Simulation summary

Crystal  Symmetry  System  Functional  Remark  Result
monoclinic lanthanum niobate(010) surface  -  slab thickness = 11.4 Å  DFT-PBEsol  -  VBM depth below vacuum 6.88 eV
NaLiGe₂Ta₂O₁₀  C2  -  DFT-PBEsol  doubtful: the cell and its end members may not have kept one structure  formation energy referenced to the C2/c phases of NaGeTaO₅ and LiGeTaO₅ 16.45 meV/atom
Ga₄Se₃S  P3m1  mercury atom occupying a gallium lattice site (Hg_Ga) (site 1 of 4), 1 out of 16  PBE+D3(BJ)  doubtful: the moment doesn't fit the electron count, so bands are partly filled on this k-mesh  theoretical largest spacing between adjacent energy levels near the Fermi level 0.677 eV; theoretical occupied-unoccupied gap 0.000 eV
wurtzite cadmium sulfide(10-10) surface  P6₃mc  slab thickness = 7.3 Å  PET-MAD-S 1.6 (machine-learned potential)  -  specific surface energy 0.40 J/m2